DFT results

DFT (r2SCAN) run on Ni8FeLaGe4 (Fmm2, orthorhombic) finished: net spin moment = 0.00 μB/atom
RPBE run on CuPdHf4 (Cmmm, orthorhombic), (131) slab finished: RPBE adsorption energy of H = -1.02 eV
DFT-PBEsol run on La3Ir2 (R-3) finished: theoretical density = 10.41 g/cm^3, ΔE vs. competing phases = 0 meV atom⁻¹, total density of states (TDOS) at EF = 0.79 per eV per atom
hybrid DFT (HSE06) run on Cu2ZnIn2S5 (Cm) finished: theoretical minimum direct band gap = 1.19 eV, theoretical density = 4.55 g/cm^3, ΔE vs. competing phases = 12 meV atom⁻¹
r²SCAN+rVV10 run on In2SiS3 (P-1), (100) surface finished: E_surf = 0.25 J/m²
DFT (r2SCAN) run on Ni2MgY2 (Cmmm, orthorhombic) finished: rigidity modulus = 29 GPa, modulus of elasticity in tension = 75 GPa
DFT (r2SCAN) run on Na3SiO3NH2 (P-1, triclinic) finished: stabilisation energy of the self-trapped hole relative to the delocalised hole = 0.93 eV, STH level depth = 2.37 eV
the study of adsorption in HSE06 (starting from r²SCAN's structures) run on Ta2Cr3Si (P63/mmc), (11-20) surface finished: Ead of H using HSE06 = -1.244 eV
DFT (r2SCAN) run on Ag7CuP8O28 (C2, monoclinic) finished: largest atomic magnetic moment = 0.71 Bohr magnetons, magnetic polarization J = 0.00 T
DFT (r2SCAN) run on In3Ag5Sr2 (Ibam, orthorhombic) finished: enthalpy of formation = -0.29 eV per atom
DFT (r2SCAN) run on AgPt2 (Pnma, orthorhombic) finished: enthalpy of formation = -0.03 eV per atom
r²SCAN+rVV10 run on BiHg6Cs3 (R3m, rhombohedral) finished: volume per atom = 37.2 Å³/atom
hybrid DFT (HSE06) run on V24GaBi7O72 (C2, monoclinic) finished: theoretical band gap = 3.65 eV
r²SCANh run on Mo8Sc15LaO48 (Fmm2, orthorhombic) finished: theoretical band gap = 2.92 eV
DFT (r2SCAN) run on SiO2 (I-42d), (100) surface finished: E_surf = 1.33 J/m² [observed: SiO2 (phase not stated): mean surface energy 0.287 J/m² (surface free energy in vacuo)]
the study of adsorption in BEEF-vdW (on RPBE's structures) run on Au7Sb (Fm-3m, cubic), (111) slab finished: BEEF-vdW ensemble uncertainty in the H adsorption energy = 0.14 eV, Bayesian error estimate for the OOH adsorption energy (BEEF-vdW) = 0.47 eV, BEEF-vdW ensemble spread of the difference between the H* and OOH* binding energies = 0.52 eV